Task: estimate the r²SCAN result for CeMnFeB6 (Imm2).
Answer: rigidity modulus 192.9 GPa and tensile modulus 441 GPa

Task: estimate the r²SCAN result for AgGaAl2 (R-3m).
Answer: rigidity modulus 32 GPa and tensile modulus 86 GPa

Q: What does r²SCAN give for SnGe7 (P-43m)?
A: The rigidity modulus is 48 GPa and the tensile modulus is 115 GPa.

Q: What does r²SCAN give for TaWO4 (I4_1md)?
A: The rigidity modulus is 116 GPa and the tensile modulus is 308 GPa.

Task: estimate the r²SCAN result for NaAgF2 (P6_3/mmc).
Answer: rigidity modulus 17 GPa and tensile modulus 48 GPa

Q: What does r2SCAN+U give for Li2CrNbV2O8 (C2/c)?
A: The rigidity modulus is 66 GPa and the tensile modulus is 168 GPa.

Q: What does r²SCAN give for YThFe2Rh2GeSi3 (P4mm)?
A: The rigidity modulus is 78 GPa and the tensile modulus is 198 GPa.

Q: What does r²SCAN give for BeAlON (P6_3mc)?
A: The rigidity modulus is 191 GPa and the tensile modulus is 454 GPa.

Task: estimate the r²SCAN result for KCoO2 (P1).
Answer: rigidity modulus 17 GPa and tensile modulus 43 GPa

Task: estimate the r²SCAN result for Co4NiIr5 (P2/c).
Answer: rigidity modulus 150 GPa and tensile modulus 382 GPa

Q: What does r2SCAN+D4 give for ZnSb2 (P-3m1)?
A: The rigidity modulus is 16 GPa and the tensile modulus is 43 GPa.

Q: What does GGA-PBEsol give for V12Cu3Ga4AlN4 (R3)?
A: The rigidity modulus is 139 GPa and the tensile modulus is 345 GPa.